B4 Ti1 Y1 (space group P6/mmm, #191)
functional: HSE06
volume: 10.0 A^3/atom

Au3NbS3Te (space group R3m)
functional: MS1
formation energy per atom: -0.35 eV/atom

Ti1 Zn1 Zr4 (space group P4/mmm, #123)
functional: MACE-MPA-0 (machine-learned potential)
remark: doubtful: it relaxed to a cell whose proportions differ from the given one's by over 8%
B0: 95 GPa

Ge1 O4 Ti1 (space group I-4m2, #119)
functional: SevenNet-l3i5 (machine-learned potential)
volume: 11.4 A^3/atom